Pb2HgSnSe4 (space group R-3m) by r2SCAN+rVV10 => heat of formation -0.5 eV per atom
Zr4PdAg (space group I422) by PET-OMAD-S (machine-learned potential) => heat of formation -0.2 eV per atom
ZrNiCdAl (space group P-6m2) by r2SCAN+rVV10 => heat of formation -0.3 eV per atom
Ba$_3$Se$_2$Te (space group P-3m1) by N12 => heat of formation -1.8 eV per atom
YSc$_2$InN$_4$ (space group Cmmm) by GGA-PBEsol => heat of formation -1.4 eV per atom
SnSi5C6 (space group Pmm2) by PET-OMAD-S (machine-learned potential) => heat of formation 0.0 eV per atom
Ag$_3$SeO$_4$F (space group P-43m) by SevenNet-0 (machine-learned potential) => heat of formation -0.6 eV per atom
Cd$_2$Sn$_2$AsP$_2$Sb (space group C2) by PET-OMAD-S (machine-learned potential) => heat of formation 0.0 eV per atom
MoNi$_2$Cu (space group P4/mmm) by HSE (remark: doubtful: it includes the strain energy of another functional's geometry) => heat of formation 0.1 eV per atom
GaBNAs (space group Pmc2$_1$) by r²SCAN => heat of formation -0.2 eV per atom
Sc$_2$AgGa (space group P4/mmm) by r2SCAN+rVV10 (remark: doubtful: it includes the strain energy of another functional's geometry) => heat of formation -0.5 eV per atom
Nb$_3$W$_3$Mo$_3$Mn$_2$Fe (space group Imm2) by GGA-PBEsol => heat of formation 0.0 eV per atom
BaRh2Zn3 (space group P6/mmm) by optB88-vdW (remark: doubtful: it includes the strain energy of another functional's geometry) => heat of formation -0.4 eV per atom
LaAgPt$_2$Al$_2$ (space group Cccm) by mBEEF => heat of formation -1.0 eV per atom
LiIrGa$_2$ (space group Fm-3m) by GGA-PBEsol => heat of formation -0.5 eV per atom
BiInS$_3$ (space group P2$_1$/m) by r2SCAN-L (remark: doubtful: it includes the strain energy of another functional's geometry) => heat of formation -0.6 eV per atom